Ti4MnGa3 (space group Pmm2) by r²SCAN => Ga 4p orbital occupancy per atom 2.5, band center ε_4p − E_F of occupied Ga states -3.00 eV